| crystal | symmetry | system | functional | remark | result |
|---|---|---|---|---|---|
| Si(100)-(2×1):H with one H on each dimer atom | - | etch step (*Ge)(*Si)(*SiH)SiH + HCl(g) → (*Ge)(*SiH)SiHCl + *SiH (HCl breaking the Si-Si back bond; Ge in place of one of the site's Si neighbours), 1.18 nm² cell | r²SCAN+rVV10 | other bonds change too | length of the new Si-Cl bond in the product 2.08 Å; length of the new Si-H bond in the product 1.48 Å |
| complex of SiH3N(CH3)2 with atomic chlorine that precedes the gas-phase abstraction yielding SiH2N(CH3)2 and HCl | - | doublet | ωB97X-D3(BJ) | - | entropy at 298 K and 1 bar relative to the separated reactants -121.2 J/(mol K); N-Cl distance (additional bond between the two reactants) 2.40 Å; N-Cl Mayer bond order (additional bond between the two reactants) 0.41; Si-Cl distance (additional bond between the two reactants) 2.95 Å; Si-Cl Mayer bond order (additional bond between the two reactants) 0.14; total Hirshfeld charge on the first reactant's atoms 0.26 e |
| rearranged surface-fluorinated m-ZrO2(-111) slab bearing F, with HF adsorbed at an areal density of 3.0 nm⁻² | - | removal of one surface atom as ZrF4(g), 1.33 nm² cell | rev-vdW-DF2//r²SCAN+rVV10 | not checked against measurements; a rebuilt layer, which a real surface needn't reach; an upper bound | removal energy (at the easiest site found, with any ligands taken from the surface) 1.78 eV |
| a 2-atom Rh cluster on bare NiAl(110) | - | unreacted with the surface | RPBE | the same calculation in r2SCAN+rVV10 missed its lab check | energy of the heaped or upright form less the flat-lying form 2.61 eV |
| gaseous PdO | - | name: palladium monoxide | binary-encounter-Bethe (BEB) theory on Hartree-Fock orbitals with an ωB97M-V threshold | not checked against measurements; Hartree-Fock's electronic state may differ from DFT's | electron-impact ionization rate coefficient (Maxwellian electrons, kT = 2 eV) 1.8e-16 m³/s; electron-impact ionization rate coefficient (Maxwellian electrons, kT = 3 eV) 1.4e-15 m³/s; electron-impact ionization rate coefficient (Maxwellian electrons, kT = 5 eV) 9.2e-15 m³/s; electron-impact ionization rate coefficient (Maxwellian electrons, kT = 10 eV) 4.7e-14 m³/s |
| adlayer of atomic Ti on Si/Ti-terminated C54-TiSi2(131) (axes a < b < c) | - | 1.11 nm² cell | r²SCAN+rVV10//rev-vdW-DF2 | not checked against measurements; lies above a mixture of thinner and denser layers in rev-vdW-DF2; may include the slab's own magnetism | mean formation energy per adsorbate (9.0 per nm², against Ti(s)) 0.17 eV |
| TiOsGe | Ima2 | r2SCAN structure, axes c < a < b | r²SCAN + SOC + Boltzmann transport with a constant relaxation time | the same calculation in r2SCAN missed its lab check on Hall coefficients for a constant mean free path; the mean Hall coefficient's sign depends on the scattering that is assumed; so anisotropic that a polycrystal's value can lie far from the mean | ordinary weak-field Hall coefficient at 295 K (negative if electron-like) (field along a) -10.1 ×10⁻¹⁰ m³/C; ordinary weak-field Hall coefficient at 295 K (negative if electron-like) (field along b) 3.83 ×10⁻¹⁰ m³/C; ordinary weak-field Hall coefficient at 295 K (negative if electron-like) (field along c) -5.15 ×10⁻¹⁰ m³/C; ordinary weak-field Hall coefficient at 295 K (negative if electron-like) (averaged over directions) -3.81 ×10⁻¹⁰ m³/C |
| fluorinated wurtzite ZnO(10-10), with 11.9 F per nm² | - | ligand transfer F* + In(CH3)3 → CH3* + InF(CH3)2, which hands CH3 to a top Zn atom (originally bonded to 4 F and 1 O), 1.34 nm² cell | r²SCAN+rVV10 | the surface is metastable, as it has a lower form | C-Zn distance at the transition state (a bond that the reaction forms) 2.66 Å; In-F distance at the transition state (a bond that the reaction forms) 2.35 Å; In-C distance at the transition state (a bond that the reaction breaks) 2.24 Å; F-Zn distance at the transition state (a bond that the reaction breaks, shorter of two) 1.98 Å; F-Zn distance at the transition state (a bond that the reaction breaks, longer of two) 2.00 Å; lower bound on the transition state's imaginary frequency 57 cm-1 |
| unbroken, regular In-O bond in the vicinity of the a-SiO2-on-a-InGaZnO4 interface (model no. 2) | - | 0.4 Å into the amorphous SiO2 from interface 1, total charge 0, reaction: among the atoms of In-O + H2, a step that breaks H-H and forms In-H and O-H | DFT-HSE06 | one path at one site in one model; not checked against measurements | reaction energy (final less initial state) 1.24 eV |
| gaseous Si(nBu)F | - | name: butylfluorosilicon | ωB97M-V//ωB97X-D3(BJ) | not checked against measurements | adiabatic ionization energy 8.05 eV |
| He + Cd system (two neutral atoms in free space) | - | lowest electronic state found, positive if the Cd end is positive | scalar-relativistic r²SCAN | - | dipole moment (0.7 Å apart) -2.84 D; dipole moment (0.8 Å apart) -3.80 D; dipole moment (0.9 Å apart) -4.46 D; dipole moment (1 Å apart) -4.64 D; dipole moment (1.1 Å apart) -4.51 D; dipole moment (1.2 Å apart) -4.25 D |
| (2×1)-reconstructed Si0.5Ge0.5(100) with each dimer atom capped by one H | - | reaction AsH3 → AsH2* + H* (opening one of the surface's Si-Ge bonds), 1.22 nm² cell | optB88-vdW//r²SCAN+rVV10 | r2SCAN+rVV10 missed its lab check on barriers; one random arrangement of the alloy | activation barrier (from the adsorbed state) 1.72 eV; transition-state energy (relative to the separated reactants) 1.45 eV |
| cobalt disilicide (CoSi2) | Fm-3m | copper diffusion by exchange with a vacancy, on Co's site, paired with a vacancy of Co | DFT-r2SCAN | - | Bader charge of Cu (at the transition state) -0.77 e; magnetic moment of Cu (at the transition state) 0.0 μB; relaxation volume (at the transition state) 5.7 Å³; shortest Cu-Si distance (at the transition state) 2.36 Å |
| amorphous HfO2 with 6.7 OH per nm² | - | reaction PH3 → PH2* + H* (with the H going to the surface's O), 1.19 nm² cell, gas at 10 Pa | transition-state theory on HSE06-D3(BJ)//r²SCAN+rVV10 | r2SCAN+rVV10 missed its lab check on sticking probabilities; one patch of a glass that a learned potential made; other bonds change too | Arrhenius activation energy of the reaction from the adsorbed state (250 °C) 0.78 eV; log10 of the rate constant of the reaction from the adsorbed state in s⁻¹ (250 °C) 4.0; log10 of the reverse rate constant in s⁻¹ (250 °C) 10.5; log10 of the forward rate per site in s⁻¹, ignoring the reverse reaction (250 °C) -0.7 |
| amorphous In-Ga-Zn oxide (In:Ga:Zn = 2:1:1) | - | O atom (of a hydroxyl; neighbours In at 2.14 Å (which has 5 O), In at 2.35 Å (6 O), In at 2.41 Å (6 O); H at 0.976 Å; 0.98 Å from the defect) at interstitial H (charge -1; as a hydroxyl; nearest metals In at 2.4 Å, In at 2.6 Å, Zn at 2.6 Å, In at 2.6 Å and In at 3.3 Å) | r²SCAN ΔSCF | a learned potential made the glass; it may ionize in a larger cell; metals trap two of the electrons, and in HSE06 such forms are almost never as stable as charge +1; without the cell's charged background, about 0.2 eV higher per unit of positive charge | core-level O 1s binding-energy shift (relative to its element's mean in the defect-free film) 0.80 eV |
| amorphous In-Ga-O with In:Ga = 1:1 | - | H atom (of a hydroxyl; nearest O at 0.979 and 1.96 Å; its O has Ga at 1.90 Å (which has 4 O), In at 2.28 Å (6 O), In at 2.56 Å (7 O)) at interstitial H (charge +1; as a hydroxyl; nearest metals Ga at 2.4 Å, In at 2.7 Å, Ga at 3.0 Å, Ga at 3.0 Å and In at 3.1 Å) | HSE06 on r²SCAN geometries | such values missed their lab check, which had only other elements; a learned potential made the glass | quadrupole coupling C_Q of ²H 0.257 MHz; field-gradient asymmetry η 0.08 |
| aluminum (Al) | Fm-3m | [010]-oriented step edge on the (100) face, unreconstructed, one layer high, from the vicinal (501) surface with terraces 10.0 Å wide | DFT-PBEsol | rough, as it depends on the slab's thickness; such dipoles came out smaller than the few measured ones | step dipole moment per period (positive if it lowers the work function) 0.070 D |
| gaseous RhMe(CO)4⁺ | - | doublet, cation of: tetracarbonyl(methyl)rhodium | ωB97X-D3(BJ) | - | lowest Hirshfeld spin population on one carbonyl ligand 0.02; highest Hirshfeld spin population on one carbonyl ligand 0.09 |
| F at the coincidence interface of Ru(0001) with Ti-terminated TiN(111) | - | one solute atom per 1.01 nm², matched at 16:13 surface cells, rotated by 13.9°, TiN strained by 0.3% and 0.3% | RPBE | not checked against measurements; an idealized interface, with no sites tried inside the TiN | segregation energy from a substitutional site in bulk Ru (negative if bound) (most stable site) -3.23 eV |
| w-Ga0.75Sc0.25N:Al with Al at 50% of cation sites | - | stress-free, one quasi-random Al24Sc12Ga12N48 cell, single domain | r²SCAN+rVV10 | not checked against measurements | elastic constant C11 322 GPa; elastic constant C12 148 GPa; elastic constant C13 126 GPa; elastic constant C33 258 GPa; elastic constant C44 96 GPa |
| tetramethylethylenediamine adsorbed on α-cristobalite SiO2(101) with 4.9 single silanols per nm² | - | coverage 0.61 per nm², intact | r²SCAN+rVV10 | - | deformation energy of the surface 0.42 eV; deformation energy of the adsorbate 0.04 eV; interaction energy of the deformed adsorbate and surface -1.87 eV; nonlocal dispersion term of the adsorption energy -0.35 eV |
| Rh | Fm-3m | free-standing 1.14 nm thick (100) film, 6 atomic layers, with 6.9 H atoms/nm² adsorbed in an ordered layer on the top face, 300 K, current along [011] | RPBE on rescaled r²SCAN geometries | not checked against measurements | ballistic conductance per width (Fermi level shifted by -0.2 eV) 20.9 G₀/nm; ballistic conductance per width (Fermi level shifted by -0.1 eV) 20.3 G₀/nm; ballistic conductance per width (Fermi level shifted by +0.1 eV) 20.0 G₀/nm; ballistic conductance per width (Fermi level shifted by +0.2 eV) 21.9 G₀/nm |
| beta-Ga2O3 | C2/m | Ba on Ga's site, on the 4i site with 4 O neighbours at a mean 1.85 Å | DFT-r2SCAN | - | distance from the Ba atom to its nearest neighbour, O (charge +2) 2.47 Å; displacement of the Ba atom from the lattice site (charge +2) 1.11 Å; distance from the Ba atom to its nearest neighbour, O (charge 0) 2.31 Å; displacement of the Ba atom from the lattice site (charge 0) 0.19 Å; distance from the Ba atom to its nearest neighbour, O (charge -1) 2.32 Å; displacement of the Ba atom from the lattice site (charge -1) 0.20 Å |
| amorphous InGaZnO4 (cooled at 270 K/ps) | - | O atom (neighbours Ga at 1.87 Å (which has 4 O), Zn at 2.07 Å (3 O), Zn at 2.09 Å (4 O), Zn at 2.14 Å (5 O); 3.24 Å from the defect) at interstitial H (charge -1; as H on metal; nearest metals Zn at 1.7 Å, In at 1.8 Å, Zn at 2.9 Å, Ga at 3.2 Å and In at 3.4 Å) | r²SCAN ΔSCF | not checked against measurements; a learned potential made the glass; usually not the lowest form at this charge; includes a lasting rearrangement of the glass; without the cell's charged background, about 0.2 eV higher per unit of positive charge | core-level O 1s binding-energy shift (relative to its element's mean in the defect-free film) 0.17 eV |
| elementary step NH2* → NH* + H* on the Si termination of tetragonal MoSi2(112) at 9.7 nm⁻² N precoverage | - | 1.24 nm² cell | r²SCAN+rVV10//rev-vdW-DF2 | the same calculation in rev-vdW-DF2 missed its lab check on clean surfaces' barriers; the layer has a lower arrangement that the search missed; the barrier may be too high, as the path starts above the reactants' lowest state; the surface itself rearranges; may include a further rebuilding of the surface; the barrier may be too low, as DFT didn't follow the whole path | energy of the transition state less that on the clean surface, both relative to the gas -0.22 eV |
| clean Co(0001) | - | ordered monolayer of the carboxylic acid C5H10O2 (R-COOH → RCOO* + ½ H2, R = butyl), 3.81 molecules per nm², 1 per cell | BEEF-vdW on rev-vdW-DF2 geometries | this kind of calculation missed its lab check; such changes were mostly too negative | change in work function on coating -1.24 eV |
| N_O in the TiN(001)/m-ZrO2(010)/TiN(001) stack with 5.5 excess O per nm² | - | 10.0 Å from the electrode's outer plane at interface 1, in the monoclinic ZrO2, at a site bonded to 3 Zr, 9.2×10¹³ per cm² | LAK | one site in one model; not checked against measurements | formation energy at the electrode's Fermi level (against N2 molecules and O2 molecules) 4.18 eV |
| NH2/NH-terminated a-Si3N4 (4.3 NH2 nm⁻², 4.3 NH nm⁻²) | - | O atom (bonded to Ru; accepting 2 H bonds from N) of intact adsorbed RuO4, coverage 0.86 per nm² | r²SCAN on r²SCAN+rVV10 geometries | one small patch, and a learned potential made the glass; the surface is metastable, as it has a lower form; a bond of the surface opens; less sure, as electrons probably drifted into a level that the hole pulls down | Bader charge of O (with the core hole, counting its charge) -0.51 e; local spin moment of O (with the core hole) 0.00 μB; adsorbate's gain of Bader electrons with the core hole (which overstates the charge transfer) 0.51 |
| NbSi2 film grown by thermal ALD from sequential Nb(CH3O)5 and SiH4 exposures, in that order, on Si-terminated NbSi2(10-12) | - | doses: 10 Pa for 2 s then 100 Pa for 10 s, with 5 s purges | a mean-field microkinetic model on optB88-vdW//rev-vdW-DF2 (worse than guessing on published processes) | this model missed its lab check; growth from the precursor alone may be false; the model has no sink for the precursor's carbon, so any that stays limits growth; saturation is unsure, as dense layers rebuild the surface; no growth of NbSi2, with solid SiC favoured; that may be false, as this functional puts deposition too far uphill | net Nb growth per cycle (200 °C) 0.00 atoms/nm²; net Si growth per cycle (200 °C) 0.00 atoms/nm²; net Nb growth per cycle (300 °C) 0.00 atoms/nm²; net Si growth per cycle (300 °C) 0.00 atoms/nm² |
| monoclinic HfO2(001) film with TaN(001) top and bottom electrodes | - | added O atom (bonded to 5 Ta at 2.11 to 2.54 Å; in the electrode's outer plane) at O on N's site (in the electrode's outer plane) in a stack | PBEsol ΔSCF on r²SCAN geometries | atoms' shifts narrowly missed their lab check; one small model of the interface; the stack has a lower, rebuilt form; the oxide's binding energies are probably too high | core-level O 1s binding energy (from the Fermi level, calibrated to one measured line) 531.82 eV |
| clean W(110) | - | reaction Ta(NMe2)5 → Ta(NMe2)4* + NMe2* (Ta(NMe2)5 = pentakis(dimethylamido)tantalum) at a full inhibitor layer of acetylacetone (enol) (bound by Hacac → C5H7O2* + ½ H2; 2.7 per nm²), less one molecule per cell,, 1.48 nm² cell | optB88-vdW//r²SCAN+rVV10 | not checked against measurements; a product has no bond to the surface, and might desorb | reaction energy (from the separated reactants to the adsorbed products) -1.04 eV |
| amorphous In-Ga-Zn oxide (In:Ga:Zn = 3:2:1) | - | Ga atom (neighbours O at 1.79, 1.83 and 1.87 Å; nearest metal Ga at 2.73 Å; 1.84 Å from the defect) with the most spin in its sphere at an O vacancy (charge +1; the missing O was bonded to 2 In and 2 Ga; nearest metals Ga at 1.8 Å, Ga at 1.9 Å, In at 2.2 Å, In at 2.4 Å and Ga at 3.5 Å) | HSE06 on r²SCAN geometries | a learned potential made the glass; this form is never the stable one in HSE06 | net s spin on the atom (in its PAW sphere) 0.042 electrons; net p spin on the atom (in its PAW sphere) 0.083 electrons; net d spin on the atom (in its PAW sphere) 0.021 electrons |